Simulation summary

* underdense amorphous InGaZnO4 of density 5.24 g/cm³, O atom (of a hydroxyl; neighbours Zn at 1.96 Å (which has 4 O), Zn at 2.01 Å (4 O); H at 0.967 Å; 0.97 Å from the defect) at interstitial H (charge -1; as a hydroxyl; nearest metals Zn at 2.4 Å, Zn at 2.4 Å, Ga at 2.7 Å, In at 3.0 Å and Zn at 3.4 Å): LAK on r2SCAN geometries (remark: such values missed their lab check; a learned potential made the glass; metals trap two of the electrons, and in HSE06 such forms are almost never as stable as charge +1; includes a lasting rearrangement of the glass) ¹⁷O C_Q -6.99 MHz, η (EFG) 0.28